Simulation summary

Compound; Space group; System; Functional; Result
AgTlTe; Pnma, orthorhombic; under biaxial strain of +1.6% in the (001) plane, other dimensions fixed; PET-OMat-S (machine-learned potential); "energy relative to the unstrained cell 2.916 meV/atom; mean in-plane stress, positive in tension 0.967 GPa"
ordered Mg0.5Hg0.5S; P3m1, trigonal; -; DFT (PBEsol); formation energy -0.79 eV/atom